{"compound": "ordered Mg₀.₂₅Cd₀.₇₅Se₀.₅Te₀.₅", "space_group": "#38", "system": "bismuth-on-selenium substitution (Bi_Se), 1/8 substitution", "method": "DFT-PBEsol", "net spin magnetisation per cell [μB]": 0.999, "maximum local spin moment [μB]": 0.250}
{"compound": "gadolinium disulfide", "space_group": "#14", "system": "arsenic-on-sulfur substitution (As_S) (next to 5 Gd), 1/16 substitution", "method": "DFT-PBEsol", "net spin magnetisation per cell [μB]": 55, "maximum local spin moment [μB]": 6.918}
{"compound": "ordered CuAlS₀.₅Se₁.₅", "space_group": "#5", "system": "cobalt-on-copper substitution (Co_Cu), 25% Co doping", "method": "WC", "net spin magnetisation per cell [μB]": 2, "maximum local spin moment [μB]": 1.674}
{"compound": "phenacite-type germanium(IV) nitride", "system": "rhenium-on-germanium substitution (Re_Ge), 1/18 substitution", "method": "DFT (LDA)", "net spin magnetisation per cell [μB]": 1, "maximum local spin moment [μB]": 0.324}
{"compound": "InGaAl2N4", "space_group": "Amm2", "system": "neutral In vacancy, 32-atom cell", "method": "DFT (LDA)", "net spin magnetisation per cell [μB]": 3, "maximum local spin moment [μB]": 0.761}
{"compound": "MgCdSSe", "space_group": "P3m1", "system": "As substituting for S (site 3 of 3), 1 in 9", "method": "DFT-r2SCAN", "net spin magnetisation per cell [μB]": 1, "maximum local spin moment [μB]": 0.383}
{"compound": "Hg₂NiTeO₆", "space_group": "#148", "system": "cadmium-on-mercury substitution (Cd_Hg), 1/8 substitution", "method": "DFT-r2SCAN", "remark": "not the ground state", "net spin magnetisation per cell [μB]": 8, "maximum local spin moment [μB]": 1.705}
{"compound": "Mg₃Zn₄S₇", "space_group": "#8", "system": "neutral zinc vacancy defect (Vac_Zn) (site 3 of 4), 42-atom supercell", "method": "BLYP", "remark": "doubtful: the moment doesn't fit the electron count, so bands are partly filled on this k-mesh", "net spin magnetisation per cell [μB]": 1.836, "maximum local spin moment [μB]": 0.203}